DFT results

According to r2SCAN, Hf₄YN₄ [I4/m, #87] has a 300 K resistivity of 8-nm-wide square nanowires calculated with the r²SCAN functional of 40.4 micro-ohm cm.
At the r2SCAN level, the (310) surface of Sc2ZnGe2 [P4/mbm] shows a work function φ of 4.0 eV.